{"formula": "rhombohedral thorium nitride fluoride (ThNF)", "sg": "R-3m, #166", "xc": "r²SCAN+rVV10", "net magnetic moment μ [μB per atom]": 0.00}